First-principles data

HISS predicts that V_O+N near the SiO2-on-Si(001) interface (model 3) (depth in a-SiO2 = 5.6 Å, relative to interface 1) (remark: one site in one model; not checked against measurements) has a binding energy of N relative to a free N atom (positive if bound), charge state 0 before and after binding of 5.78 eV, an E_bind (isolated N atom reference, EF = EV + Eg/2 of Si, > 0 if bound) of 6.36 eV and a binding energy Eb with respect to a free N atom (EF at the Si CBM, Eb > 0 if bound) of 7.07 eV.